DFT (PBEsol) run on Pd3Pb2Sb (space group P63/mmc) finished: theoretical density = 11.29 g/cm3, formation energy ΔEcp relative to the most competing phases = 22 meV/atom, N(EF) = 0.58 per eV per atom
r²SCAN+rVV10 run on orthorhombic LiMgTaO3 (space group Imm2) finished: theoretical density = 7.65 g/cm3, formation energy ΔEcp relative to the most competing phases = 284 meV/atom, E_coh = 5.87 eV atom⁻¹, N(EF) = 0.14 per eV per atom
DFT (r2SCAN) run on hexagonal Hf3BeB4C (space group P-6m2) finished: theoretical density = 11.15 g/cm3, formation energy ΔEcp relative to the most competing phases = 44 meV/atom, E_coh = 7.06 eV atom⁻¹, N(EF) = 0.09 per eV per atom
r²SCAN+U run on hexagonal CaTiO2 (space group P6_3/mmc) finished: theoretical density = 4.43 g/cm3, formation energy ΔEcp relative to the most competing phases = 210 meV/atom
r²SCAN+U run on double perovskite La2NiIrO6 finished: theoretical density = 8.34 g/cm3, formation energy ΔEcp relative to the most competing phases = -4 meV/atom
optB86b-vdW run on trigonal MgS2O6Cl2 (space group P-3) finished: theoretical density = 2.07 g/cm3, formation energy ΔEcp relative to the most competing phases = -26 meV/atom
DFT (r2SCAN) run on PKU-5 (Al4B6O15) finished: theoretical density = 2.80 g/cm3, formation energy ΔEcp relative to the most competing phases = -7 meV/atom, E_coh = 6.65 eV atom⁻¹
r²SCAN+rVV10 run on PbSn3O8 (space group P2) finished: theoretical density = 7.84 g/cm3, formation energy ΔEcp relative to the most competing phases = 19 meV/atom, E_coh = 4.73 eV atom⁻¹
DFT (r2SCAN) run on Na2BaO (space group I4/mmm) finished: theoretical density = 2.86 g/cm3, formation energy ΔEcp relative to the most competing phases = 26 meV/atom, E_coh = 3.11 eV atom⁻¹, N(EF) = 0.26 per eV per atom
DFT (r2SCAN) run on hexagonal CaGeSeO6 (space group P-6c2) finished: theoretical density = 4.55 g/cm3, formation energy ΔEcp relative to the most competing phases = 90 meV/atom, E_coh = 4.56 eV atom⁻¹
r²SCAN+rVV10 run on cubic Sr2CuBi (space group Fm-3m) finished: theoretical density = 6.06 g/cm3, formation energy ΔEcp relative to the most competing phases = 204 meV/atom, E_coh = 3.18 eV atom⁻¹
r²SCAN+rVV10 run on PdSi3P4 (space group I-42m) finished: theoretical density = 3.60 g/cm3, formation energy ΔEcp relative to the most competing phases = 34 meV/atom, E_coh = 4.39 eV atom⁻¹
DFT (r2SCAN) run on orthorhombic CaAg2SiSe4 (space group I222) finished: theoretical density = 5.08 g/cm3, E_coh = 3.63 eV atom⁻¹
r²SCAN+rVV10 run on KBa3Hf2Nb2O12 (space group P-4m2) finished: theoretical density = 7.12 g/cm3, formation energy ΔEcp relative to the most competing phases = 19 meV/atom, E_coh = 6.80 eV atom⁻¹, N(EF) = 0.20 per eV per atom
r²SCAN+rVV10 run on triclinic Zn7Al2(Br2)2(OH)14Cl2F4 (space group P-1) finished: theoretical density = 3.49 g/cm3, formation energy ΔEcp relative to the most competing phases = 29 meV/atom, E_coh = 3.77 eV atom⁻¹
DFT (r2SCAN) run on tetragonal Pd3PtZn4 (space group I4/mmm) finished: theoretical density = 11.52 g/cm3, formation energy ΔEcp relative to the most competing phases = -1 meV/atom, E_coh = 3.60 eV atom⁻¹, N(EF) = 0.21 per eV per atom
r²SCAN+rVV10 run on MAB phase Mo2AlB2 finished: theoretical density = 7.26 g/cm3, formation energy ΔEcp relative to the most competing phases = 24 meV/atom, E_coh = 6.15 eV atom⁻¹, N(EF) = 0.37 per eV per atom
DFT (PBEsol) run on orthorhombic CaCu2Al (space group Pna2_1) finished: theoretical density = 4.67 g/cm3, formation energy ΔEcp relative to the most competing phases = 9 meV/atom, N(EF) = 0.33 per eV per atom
r²SCANh run on orthorhombic Cu6TiSi2S9 (space group Imm2) finished: theoretical density = 4.01 g/cm3
DFT (r2SCAN) run on ErCo2B2C (space group I4/mmm) finished: theoretical density = 8.36 g/cm3, formation energy ΔEcp relative to the most competing phases = 26 meV/atom, N(EF) = 0.43 per eV per atom
DFT (r2SCAN) run on Zn2SiAs2Se (space group I-4m2) finished: theoretical density = 4.90 g/cm3, formation energy ΔEcp relative to the most competing phases = 37 meV/atom, E_coh = 3.08 eV atom⁻¹
optB86b-vdW run on monoclinic Ru2Te2SeS (space group P2_1) finished: theoretical density = 8.17 g/cm3
r²SCAN+rVV10 run on monoclinic MgCd2PI3 (space group Pm) finished: theoretical density = 4.46 g/cm3, formation energy ΔEcp relative to the most competing phases = 60 meV/atom, E_coh = 2.44 eV atom⁻¹
r²SCAN+U run on monoclinic CuBe4O5 (space group C2) finished: theoretical density = 3.90 g/cm3, formation energy ΔEcp relative to the most competing phases = 130 meV/atom